Simulation summary

harmonic transition-state theory on r²SCAN+rVV10//rev-vdW-DF2 predicts that the reaction CH2CH* + O* → CH2C* + OH* on Mo(110) (remark: the same calculation in rev-vdW-DF2 missed its lab check on barriers) has a log10 of the site-normalized forward rate constant in s⁻¹ at unit coverages, 200 °C of -2.4, a log10 of the site-normalized forward rate constant in s⁻¹ at unit coverages, 300 °C of 0.3, a log10 of the site-normalized forward rate constant in s⁻¹ at unit coverages, 400 °C of 2.2 and a log10 of the reverse rate constant in s⁻¹ at 300 °C, per site at unit coverages of 8.0.
harmonic transition-state theory on RPBE//rev-vdW-DF2 gives the reaction Ru(tmm)(CO)2* → Ru(tmm)(CO)* + CO* on Ru(10-11) (tmm: trimethylenemethane) a log10 of the rate constant of the forward reaction in s⁻¹ at 200 °C of 13.0, a log10 of the rate constant of the forward reaction in s⁻¹ at 300 °C of 13.1, a log10 of the rate constant of the forward reaction in s⁻¹ at 400 °C of 13.1 and a log10 of the reverse rate constant in s⁻¹ at 300 °C, per site at unit coverages of 7.8.